At the level of a mean-field microkinetic model on optB88-vdW//rev-vdW-DF2 (worse than guessing on published processes), thermal ALD of NiSi on Ni/Si-terminated NiSi(010) (axes b < a < c) from Ni(dmap)2, then SiHCl3, then H2 (doses: 10 Pa for 2 s then 100 Pa for 10 s then 100 Pa for 10 s, with 5 s purges, dmap: 1-dimethylamino-2-propoxide) (remark: this model missed its lab check; growth from the precursor alone may be false; the precursor already loosens a ligand as it lands; the model has no sink for the precursor's carbon, so any that stays limits growth; saturation is unsure, as dense layers rebuild the surface; no growth of NiSi, with solid SiO2 favoured; that may be false, as this functional puts deposition too far uphill) shows a net GPC (Ni, 100 °C) of 0.0079 atoms/nm² and a net GPC (Si, 100 °C) of 0.00 atoms/nm². According to a mean-field microkinetic model on r2SCAN+rVV10//rev-vdW-DF2 (worse than guessing on published processes), Ni2Si growth by thermal ALD from alternating pulses of Ni(PF3)4 (first) and Si2H6 (second) on a δ-Ni2Si(100) substrate with Ni termination (cell axes b < a < c) (doses: 10 Pa for 2 s then 100 Pa for 10 s, with 5 s purges) (remark: this model missed its lab check; growth from the precursor alone may be false; saturation is unsure, as dense layers rebuild the surface; unlimited, CVD-like growth from an endless supply of gas, off the film's composition; not yet steady) has a net GPC (Ni, 200 °C) of 2.1 atoms/nm², a net GPC (Si, 200 °C) of 4.2 atoms/nm², a net GPC (Ni, 300 °C) of 1.2 atoms/nm² and a net GPC (Si, 300 °C) of 2.5 atoms/nm². At the level of a mean-field microkinetic model on r2SCAN+rVV10//rev-vdW-DF2 (worse than guessing on published processes), thermal ALD of Ni on Ni(111) from Ni(iPr-dad)2, then chd (doses: 10 Pa for 2 s then 100 Pa for 10 s, with 5 s purges, chd: 1,3-cyclohexadiene, iPr-dad: 1,4-diisopropyl-1,4-diazabutadiene) (remark: this model missed its lab check; the model has no sink for the precursor's carbon, so any that stays limits growth; no growth of Ni, with solid C favoured; that may be false, as this functional puts deposition too far uphill) shows a net GPC (Ni, 100 °C) of 0.00 atoms/nm² and a net GPC (Ni, 200 °C) of 0.032 atoms/nm².